We ran DFT (r2SCAN) on Cu3Ir2O24Pt3Ru4 (#71) and found that its ΔE_f is -0.9 eV per atom.
We ran DFT (r2SCAN) on B4CaFe4 (#86) and found that its theoretical density is 5.35 g cm⁻³, its ΔE vs. competing phases is 37 meV/atom, its cohesive energy is 5.31 eV per atom and its density of states at the Fermi level is 0.15 per eV per atom.
When melilite-type Be2O7SiY2 is calculated with PBEsol, at the ground state's structure, the estimated depth of the Ce³⁺ 5d level below the conduction band edge is 0.76 eV.
When Al4Ni9Si12 (#216) is calculated with DFT (r2SCAN), the elastic shear modulus is 83 GPa and the Young's modulus E is 214 GPa.
When interstitial H in WMoP2N2 (Pmc21) is calculated with the study of a defect (r2SCAN, against HSE06's band edges), the defect formation energy for a midgap Fermi level, minimized over the allowed atomic chemical potentials is 2.15 eV.
We ran r2SCAN+U on Al4O9V2 (#165) and found that its magnetic moment per atom is 0.0 μ_B/atom.
We ran DFT (r2SCAN) on BLi2Pd2 (#127) and found that its magnetic moment per atom is 0.0 μ_B/atom.
When Ag2SSnTe2 (#36) is calculated with r2SCAN+rVV10, the conduction-band density of states effective mass is 0.08 mₑ, the m*_DOS,h is 1.63 mₑ, the minimum interband spacing to the next-higher band over near-edge electron states is 0.77 eV, the minimum directional electron effective mass is 0.06 mₑ, the heaviest principal electron mass is 0.15 mₑ and the energy of the lowest opposite-spin conduction state above the conduction band minimum is 0.00 eV.
When CoCuGe2La2N2 (#115) is calculated with DFT-PBEsol, the ΔE_f is -0.8 eV per atom.
When FeTiO3 (P-1) is calculated with r2SCAN+U, the ΔE_f is -2.6 eV per atom. In experiments on FeTiO3 (ilmenite, R-3), the formation enthalpy is -297.9 kcal/mol, or -2.584 eV/atom (298 K).
When a neutral Cu vacancy in CuZn2NiS4 (I-42m) (Cu-rich) is calculated with DFT (r2SCAN), the defect formation enthalpy ΔH_f is 1.8 eV.
When Mg11CdZn12O24 (P-3m1) is calculated with r2SCAN+rVV10, the magnetic moment per atom is 0.0 μ_B/atom.